DFT results

[rev-vdW-DF2] CH₃CH₂OH on CH₂CHCH₂-precovered Mo(110) (2.7 CH₂CHCH₂/nm²), 1.12 nm² cell: net atoms-in-molecules (AIM) charge of the adsorbate = -0.07 e, work function shift upon adsorption = -0.38 eV, harmonic ν_max of the adsorbate = 3307 1/cm
[HSE06] monoclinic HfO₂, La–Cu defect pair (La_Hf–Cuᵢ), charge +1, spin 1/2, about C1 symmetry, nucleus: Hf with 7 O at 2.06 to 2.21 Å and 1 Cu at 2.56 Å, 2.56 Å from the atom with the most spin (remark: hardly checked against measurements for such a metal; the isotropic part lacks core polarization): ¹⁷⁷Hf HFC principal value A_ii (lowest in magnitude) = -4.96 MHz, ¹⁷⁷Hf HFC principal value A_ii (second largest in magnitude) = -5.29 MHz, ¹⁷⁷Hf A-tensor eigenvalue of largest magnitude = -6.03 MHz
[r2SCAN] GaN, Ca–vacancy defect pair (CaGa–VGa), net spin 1 μB at charge +1 and 0 μB at charge 0 (remark: the same atoms are lower as another defect; such barriers missed their lab check, and real ones can be far lower): classical electron capture barrier at charge +1 from the configuration coordinate diagram = 0.90 eV, Marcus-theory energy barrier to electron capture, initial charge +1 = 1.19 eV, Marcus hole-capture barrier, q = 0 = 0.00 eV
[RPBE//r2SCAN+rVV10] α-cristobalite SiO2(101) with 4.9 NH2 per nm², etch step (*O)2SiF2 + HF(g) + H2O(g) → (*O)SiF3 + *OH + H2O(g) (HF breaking the Si-O back bond, with H2O as the proton's relay; once the site has reacted with 1 HF), 1.63 nm² cell (remark: not checked against measurements; a better way to the gas may need less; the surface is metastable, as it has a lower form): energy required to desorb the volatile reaction product = 0.20 eV
[HSE06 on r2SCAN geometries] amorphous In-Ga-Zn-O (In:Ga:Zn = 1:4:1), Ga atom (bonded to 5 O; 2.49 Å from the defect) at interstitial H (charge -1; as a hydroxyl; nearest metals Ga at 2.5 Å, Zn at 2.7 Å, In at 2.7 Å, Ga at 3.0 Å and In at 3.0 Å) (remark: such values missed their lab check; a learned potential made the glass; it may ionize in a larger cell; metals trap two of the electrons, and in HSE06 such forms are almost never as stable as charge +1; includes a lasting rearrangement of the glass): ⁷¹Ga quadrupole coupling C_Q (eQV_zz/h) = 15.3 MHz
[HSE06 on r2SCAN geometries] amorphous In-Ga-Zn oxide (In:Ga:Zn = 4:1:1), O atom (bonded to 2 In and 1 Ga; 3.74 Å from the defect) at an O vacancy (charge 0; the missing O was bonded to 2 In, 1 Ga and 1 Zn; nearest metals Zn at 1.7 Å, Ga at 2.0 Å, In at 2.4 Å, In at 2.6 Å and Ga at 3.2 Å) (remark: such values missed their lab check; a learned potential made the glass): oxygen-17 quadrupolar coupling C_Q = 3.76 MHz
[r2SCAN on HSE06 geometries] α-Al₂O₃, Zn–H defect pair (Zn_Al–Hᵢ), charge +1, spin 1/2, about C1 symmetry, nucleus: Al with 6 O at 1.82 to 1.98 Å, 1.89 Å from the atom with the most spin: e²qQ/h of ²⁷Al = -2.23 MHz, atomic spin population (Voronoi partitioning) = -0.007 electrons
[DD-PBE0] an O vacancy holding one H in amorphous In-Ga-Sn oxide (In:Ga:Sn = 4:1:1), mean over sites, Fermi level at the conduction band minimum, against ½O2 and ½H2 (remark: a learned potential made the glass; not checked against measurements): formation energy of the defect in the +1 charge state = 3.08 eV
[r2SCAN+rVV10] amorphous C₉₆H₅₄ (a-C:H, [H] = 36 at.%), reaction C=C + HBr → C(Br)-CH of one molecule with one C=C bond, at one 1.34 Å bond picked for a low transition state, with the attacked C bonded to 3 C, and the double bond's other C to 1 H and 2 C at angles of 119° and 126° to the bond, with the molecule beside it, before it reacts (remark: the glass is a bond-switching model): Bader effective charge of the C being attacked = -0.14 e, Bader partial charge on the other double-bond C = 0.02 e, Bader charge on the Br atom of the molecule = -0.16 e, Bader charge q(H) of the transferred atom = 0.15 e
[r2SCAN molecular dynamics] rearranged form of bare β-Si3N4(0001), one impact of a neutral 50 eV Ar atom, incident along the normal, aimed at a point 0.1 Å from the highest atom, which is N, on a line that passes 0.10 Å from N at the top and 1.47 Å from Si 0.6 Å below the top, slab at 0 K (remark: the slab is thin for this impact; one trajectory, not a mean): max. Ar depth relative to the highest host atom (positive below, negative above) = 1.29 Å
[r2SCAN on r2SCAN+rVV10 geometries] bare Ge(100), with buckled dimers (p(2×2)), C atom (bonded to H and 2 C, and to Ge of the surface; one of 2 alike) of intact adsorbed Ru(EtCp)2, coverage 0.78 per nm² (remark: partly dissociated, with a bond stretched by over 18%): C Bader charge (ground state) = -0.24 e, Bader charge on core-ionised C, counting the hole's positive charge = -1.23 e, number of electrons gained by the adsorbate on core-hole formation from Bader analysis, which overestimates the charge transfer = 0.47, spread of the C 1s initial-state shifts across like atoms (highest minus lowest) = 0.11 eV
[r2SCAN] zircon-type HfSiO₄, B–Si defect pair (BSi–SiHf), in its lowest form at each charge (remark: not checked against measurements): P_min (q = -1, E_F at VBM), lowest principal value of the elastic dipole tensor P_ij (P > 0 for expansion) = -28.7 eV, intermediate principal value of the elastic dipole tensor (positive = expansive) for charge state -1, Fermi level at the VBM = -21.5 eV, maximum eigenvalue of the elastic dipole tensor P_ij for q = -1 and E_F = E_VBM (positive = expansive) = -8.9 eV